| compound | symmetry | case | method | remark | result |
|---|---|---|---|---|---|
| a-TiO2 with a surface OH coverage of 4.1 per nm² | - | reaction O-[C5H13O2Si]* + MoO2Cl2 → O-MoOCl2(O[C5H13O2Si])* at a full inhibitor layer of trimethoxy(propyl)silane (bound by Si(nPr)(OMe)3 + H* → SiC5H13O2* + CH4O; 2.0 per nm²), surface cell area 1.46 nm² | r²SCAN+rVV10 | not checked against measurements; an unconfirmed saddle; one patch of a glass that a learned potential made | transition-state energy (relative to the separated reactants) 0.54 eV; activation barrier (from the adsorbed state) 1.87 eV |
| the aqueous cleavage of the Si-N bond of Si(OSiH3)2(NH2)-NHSiH3 (a cluster model of silicon oxynitride) by HF | - | 3 further explicit waters, etchant at 1 mol/L, associative path | ωB97M-V/C-PCM//B3LYP-D4 | this method missed its lab check; probably overstates the barrier, as another protonated group would leave first; ωB97M-V's Si-N barriers are far below those from measured etch rates | Gibbs energy barrier at 25 °C (largest rise from the reactants or any minimum reached first) 52.1 kJ/mol; log10 of the Eyring rate per bond in s⁻¹ (25 °C, 1 mol/L of etchant) 3.7 |
| amorphous InGaZnO4 with an O vacancy, quenched at a rate of 3 K/ps | - | 168-atom model no. 7, E_F = E_CBM, chemical potential from ½O2 | HISS | a learned potential made the glass; not checked against measurements | formation energy at the most stable site (charge +2) 3.59 eV; formation energy at the most stable site (charge 0) 2.68 eV |
| Ta(NH3)F4 adsorbed on the N termination of epsilon-TaN(10-11) | - | - | RPBE//rev-vdW-DF2 | the same calculation in rev-vdW-DF2 missed its lab check | formation energy (against Ta(s), HF(g), NH3(g) and H2(g)) -6.88 eV |
| Hf0.5Zr0.5O2 (polar orthorhombic, Pca2_1) co-doped with La on 6.25% and Y on 6.25% of cation sites, with charge-compensating vacancies on 3.12% of the O sublattice | - | zero stress, single Hf14Zr14La2Y2O62 SQS, homogeneous polarization switching via Pbcm, O ions crossing the cation planes | HSE06 on r²SCAN+rVV10 geometries | - | calculated band gap (at the transition state) 4.85 eV |
| a-Si3N4 with 4.3 NH2/nm² and 4.3 NH/nm² | - | tricarbonyl(1,3-cyclohexadiene)ruthenium adsorbed, 1.16 nm² supercell, gas pressure 10 Pa | transition-state theory on HSE06-D3(BJ)//r²SCAN+rVV10 | not checked against measurements; one patch of a glass that a learned potential made; the slab has a lower form | log10 of the equilibrium fractional coverage by the intact molecule, ignoring reactions (250 °C) -6.0 |
| a-SiO2 surface terminated by 4.1 Si-CH3 nm⁻² | - | reaction Hf(MeCp)2Me(OMe) → Hf(MeCp)2(OMe)* + Me* (opening one of the surface's Si-O bonds; Hf(MeCp)2Me(OMe) = methoxo(methyl)bis(methylcyclopentadienyl)hafnium), surface cell area 1.45 nm² | r²SCAN+rVV10 | one patch of a glass that a learned potential made; the slab may have a lower form | Hf-O distance at the transition state (a bond that the reaction forms) 2.40 Å; C-Si distance at the transition state (a bond that the reaction forms) 2.24 Å; Hf-C distance at the transition state (a bond that the reaction breaks) 2.53 Å; O-Si distance at the transition state (a bond that the reaction breaks) 1.69 Å; lower bound on the transition state's imaginary frequency 138 cm-1; zero-point correction to the transition-state energy (relative to the separated reactants) 0.07 eV |
| reaction Ti(N(CH3)2)Cl2* → Ti(N(CH3)2)Cl* + Cl* on Al-terminated γ-TiAl(110) | - | - | harmonic transition-state theory on optB88-vdW//rev-vdW-DF2 | the same calculation in rev-vdW-DF2 missed its lab check on barriers | log10 of the forward rate constant in s⁻¹ (200 °C) 8.1; log10 of the forward rate constant in s⁻¹ (300 °C) 9.0; log10 of the forward rate constant in s⁻¹ (400 °C) 9.6; log10 of the backward rate constant in s⁻¹ (300 °C, per site at unit coverages) 12.0 |
| (2×1) Si0.5Ge0.5(100) with one chlorine atom chemisorbed on each atom of the surface dimers | - | etch step (*Ge)(*Si)GeCl2 + Cl2(g) → (*Ge)GeCl3 + *SiCl (Cl2 breaking the Ge-Si back bond; once the site has reacted with 1 Cl2), at the Ge that starts bonded to Cl at 2.18, Cl at 2.27, Si at 2.44 and Ge at 2.52 Å, whose 2.44 Å bond breaks, 1.22 nm² cell | r²SCAN+rVV10 | includes the strain of a crowded layer; one random arrangement of the alloy | length of the new Ge-Cl bond in the product 2.17 Å; length of the new Si-Cl bond in the product 2.10 Å |
| reaction CH3N(CH)CH2* + O* → CH3N(CH)CH* + OH* on the Mo(110) surface | - | - | r²SCAN+rVV10//rev-vdW-DF2 | the same calculation in rev-vdW-DF2 missed its lab check | activation barrier from the separately adsorbed reactants 1.46 eV |
| Ta(NMe2)5 adsorbed on bare InP(110) | - | coverage 0.68 per nm², intact | r²SCAN+rVV10 | - | net Bader charge on the adsorbate 0.01 e; vacuum level shift on adsorption -0.95 eV |
| CH2C(CH)CH2O* → CH2C(C)CH2O* + H* on Ru(10-15) | - | - | r²SCAN+rVV10//rev-vdW-DF2 | the same calculation in rev-vdW-DF2 missed its lab check | activation barrier from the adsorbed reactant 0.11 eV |
| ceria (ceric oxide) | Fm-3m | Cu_i | r²SCAN | the spin is unsure; a lower state may be missing | unpaired electrons (charge +3) 0.0; unpaired electrons (charge +2) 1; unpaired electrons (charge +1) 0.0; local moment on the Cu atom (charge +2, in its PAW sphere) 0.49 μB |
| LaSi2 (lanthanum disilicide) | I4_1/amd | off-center La_Si | r²SCAN + defect scattering theory | not checked against measurements | residual resistivity in the dilute limit (averaged over directions) 31.9 μΩ cm per at.%; residual resistivity in the dilute limit (along a) 30.9 μΩ cm per at.%; residual resistivity in the dilute limit (along c) 33.9 μΩ cm per at.% |
| Si (elemental silicon) | - | (H_i + O_i) complex, charge -1, Cs symmetry, local vibrational mode: the 5th highest of 5, mostly of atoms other than the defect's H and O | r²SCAN | - | harmonic wavenumber 550 cm-1; harmonic wavenumber (¹⁸O in place of ¹⁶O at the defect's O) 549 cm-1 |
| β-Ga2O3 | C2/m | vacancy of Ga, on the Ga site with 4 O neighbours at a mean 1.84 Å, net spin 2 μB at charge -1 and 1 μB at charge -2, in a metastable form at charge -1 | r²SCAN | one charge is never the lowest (negative U); from an extrapolated curve; such barriers missed their lab check, and real ones can be far lower | classical capture barrier from the configuration-coordinate curves (electron capture at charge -1) 0.52 eV; Marcus capture barrier (electron capture at charge -1) 0.69 eV |
| gas-phase reaction CH2NH → HCN + H2 | - | - | PBE0-D3(BJ) | not checked against measurements | reaction enthalpy at 298 K 72.6 kJ/mol; reaction entropy at 298 K and 1 bar 105 J/(mol K) |
| ZrVP | Pnma | r²SCAN geometry, b < a < c setting | LAK + Boltzmann transport with a constant relaxation time | the same calculation in r2SCAN missed its lab check on Hall coefficients for a constant mean free path; the mean Hall coefficient's sign depends on the scattering that is assumed | ordinary weak-field Hall coefficient at 295 K (negative if electron-like) (field along a) 2.87 ×10⁻¹⁰ m³/C; ordinary weak-field Hall coefficient at 295 K (negative if electron-like) (field along b) -2.62 ×10⁻¹⁰ m³/C; ordinary weak-field Hall coefficient at 295 K (negative if electron-like) (field along c) -5.54 ×10⁻¹⁰ m³/C; ordinary weak-field Hall coefficient at 295 K (negative if electron-like) (averaged over directions) -1.76 ×10⁻¹⁰ m³/C |
| the gas-phase dissociative electron attachment e⁻ + TaF3Cl → TaF3⁻ + Cl | - | - | CCSD(T)//ωB97X-D3(BJ) | not checked against measurements | thermochemical threshold energy at 0 K 3.25 eV |
| bare amorphous HfO2 | - | etch step CF3I(g) → CF3 (on 1 Hf and 1 O) + I (on 1 Hf) (CF3I breaking its C-I bond), 1.19 nm² cell | RPBE//r²SCAN+rVV10 | not checked against measurements; one patch of a glass that a learned potential made | activation barrier (from the adsorbed state) 1.90 eV; transition-state energy (relative to the separated reactants) 1.88 eV; reverse barrier 2.47 eV |
| O vacancy in a stack of amorphous HfO2 and amorphous SiO2 between TiN(001) electrodes with 1.7 more O per nm² | - | 11.4 Å from the electrode's outer plane at interface 1 (with the amorphous HfO2) and 0.8 Å from the boundary between the oxides, in the amorphous HfO2, at a site bonded to 2 Hf + 1 Si, 8.6×10¹³ per cm² | r²SCAN | one site in one model | charge state at the electrode's Fermi level 0.00 e; number of Bader electrons that the electrode gains from the defect 0.00; shortest distance across the vacancy, Si-Hf 2.94 Å |
| the gas-phase reaction [BH2(NH2)]2 → 2 BH2(NH2) | - | - | a collision-limit estimate on CCSD(T)//PBE0-D3(BJ) | not checked against measurements; at the collision or kT/h limit | log10 of an upper bound on the high-pressure rate constant in s⁻¹ (300 °C) 13.1; log10 of an upper bound on the high-pressure rate constant in s⁻¹ (400 °C) 13.1 |
| pristine W(110) compared to a-SiO2 with a surface OH density of 4.1 per nm² | - | initial uptake of TaCl5 after the inhibitor aniline (100 Pa; a full layer wherever it stays), precursor partial pressure 10 Pa | transition-state theory on rev-vdW-DF2//r²SCAN+rVV10 (no better than guessing on published processes) | this method missed its lab check on sticking probabilities; first steps on ideal surfaces, not a film's selectivity; one patch of a glass that a learned potential made; the slab has a lower form; this approach missed its lab check on selectivity; uptake on W(110) may be too high | log10 of the uptake rate on W(110) over that on SiO2 (250 °C) 0.4; log10 of the uptake rate on W(110) over that on SiO2 (400 °C) 0.8; log10 of the uptake rate on W(110) over that on SiO2 (550 °C) 1.0 |
| Ga_Al near the a-Al2O3/a-InGaZn4O7 interface | - | distance to interface 1 = 2.0 Å, in a-Al2O3, O coordination number 4 | r²SCAN | one site in one model; shallow levels aren't counted | stable charge across the gap of amorphous InGaZn4O7 0.00 e |
| a-Al2O3 with a surface OH coverage of 7.2 per nm² | - | reaction O-H* + RuCp2 → O-Ru(C5H5)* + CpH (RuCp2 = bis(cyclopentadienyl)ruthenium), 1.11 nm² supercell, gas pressure 10 Pa | transition-state theory on r²SCAN+rVV10 | not checked against measurements; one patch of a glass that a learned potential made; the slab has a lower form | Arrhenius activation energy of desorption of the gaseous product (250 °C) 0.85 eV; log10 of the prefactor of desorption of the gaseous product in s⁻¹ (250 °C) 18.5; log10 of the rate constant of desorption of the gaseous product in s⁻¹ (250 °C) 10.3 |
| AlSb (aluminium antimonide) | F-43m | shear displacement of 1/2[1-10] across the (111) slip plane, slip between the widely spaced atomic planes (shuffle) | r²SCAN | not checked against measurements | unstable stacking fault energy (also relaxed sideways) 931 mJ/m²; fraction of the slip at the energy's maximum (also relaxed sideways) 0.5 |
| hydroxylated monoclinic ZrO2(-111), with 4.5 bridging OH per nm² | - | bis(ethylcyclopentadienyl)ruthenium adsorbed on a full inhibitor layer of (dimethylamino)trimethylsilane (bound by SiMe3(NMe2) + H* → SiC3H9* + C2H7N; 3.0 per nm²), 1.33 nm² cell, gas at 10 Pa | transition-state theory on r²SCAN+rVV10 | not checked against measurements; with estimated vibrations | log10 of the equilibrium fractional coverage by the intact molecule, ignoring reactions (250 °C) -9.5 |
| α-AlF3(01-12), 5c site | - | reaction Al(Me2amd)2* + F* → Al vacancy + AlF(Me2amd)2(g) (Me2amd = N,N'-dimethylacetamidinate) at a top Al atom (originally bonded to 5 F), 1.92 nm² supercell | HSE06-D3(BJ)//r²SCAN+rVV10 | not checked against measurements; a state may be metastable | desorption energy of the etch product 4.36 eV |
| gaseous AsN⁻ | - | doublet, anion of: arsenic mononitride | ωB97X-D3(BJ) | - | As-N distance 1.664 Å |
| LaNiBN | P4/nmm | r2SCAN structure | HSE06 + Boltzmann transport with a constant mean free path | the same calculation in r2SCAN missed its lab check | apparent carrier density from the size of the mean Hall coefficient at 295 K 4.09 ×10²² cm⁻³; Hall mobility at 295 K per nm of mean free path 1.13 cm²/(V s) |
| gas-phase dissociation Si(nBu)F2⁺ → Si(nBu)F + F⁺ | - | - | ωB97M-V//ωB97X-D3(BJ) | not checked against measurements | dissociation energy at 0 K 15.63 eV |
| gaseous SiMe2(NEt2) | - | name: (diethylamido)dimethylsilicon | ωB97X-D3(BJ) | - | Si-C distance (center to ligand) 1.885 Å; Si-N distance 1.732 Å; C-Si-C angle 110 degrees; C-Si-N angle 109 degrees |